DFT results

HSE run on Pb4SSe3 in Imm2, neutral Se-site vacancy (site 1 of 2), vs. pure elements, 32 atoms/cell (remark: doubtful: it includes the strain energy of another functional's geometry) finished: formation energy = 2.43 eV
PET-MAD-S 1.6 (machine-learned potential) run on Ba6AgN in R-3, neutral C interstitial, vs. pure elements, 32 atoms/cell finished: formation energy = -0.37 eV
r2SCAN+SOC run on Ca2Au2PSb in P3m1, neutral P vacancy, 24-atom cell, from the pure elements (remark: doubtful: it includes the strain energy of another functional's geometry) finished: formation energy = 2.15 eV
r2SCAN+rVV10 run on ScAgZrS4 in Imma, neutral S vacancy (next to 1 Ag, 1 Sc and 2 Zr), 28-atom cell, from the pure elements (remark: doubtful: it includes the strain energy of another functional's geometry) finished: formation energy = 3.74 eV
PET-OMAD-S (machine-learned potential) run on Y6C3Se2 in C2/m, neutral C-site vacancy (site 2 of 2), vs. pure elements, 33 atoms/cell finished: formation energy = 1.17 eV
LDA run on CaCr2B6 in Immm, neutral B-site vacancy (site 1 of 2), vs. pure elements, 27 atoms/cell (remark: doubtful: it includes the strain energy of another functional's geometry) finished: formation energy = 1.91 eV
PET-OMat-S (machine-learned potential) run on Y3Pd12Bi in P4/mmm, neutral Pd-site vacancy (site 5 of 5), vs. pure elements, 32 atoms/cell finished: formation energy = 1.12 eV
MACE-MPA-0 (machine-learned potential) run on SrBiBS4 in P-1, neutral Sr-site vacancy, vs. pure elements, 28 atoms/cell finished: formation energy = 5.70 eV
r²SCAN run on BaTiH4 in R-3m, neutral H-site vacancy (9-fold site), vs. pure elements, 42 atoms/cell (remark: doubtful: the cells may differ in a second way, such as a distortion that only some of them made, so their differences needn't come from the stated change) finished: formation energy = -0.75 eV
SevenNet-0 (machine-learned potential) run on In8P7As in Pmmm, neutral In vacancy (site 3 of 4), 32-atom cell, from the pure elements finished: formation energy = 1.29 eV
HSE run on La2ScPt4Al3 in P-4m2, neutral Pt vacancy (site 3 of 3), 30-atom cell, from the pure elements (remark: doubtful: it includes the strain energy of another functional's geometry) finished: formation energy = 3.43 eV
PET-OMat-S (machine-learned potential) run on HfZrVS6 in R3, neutral Zr-site vacancy, vs. pure elements, 36 atoms/cell (remark: doubtful: it includes the strain energy of another functional's geometry) finished: formation energy = 6.08 eV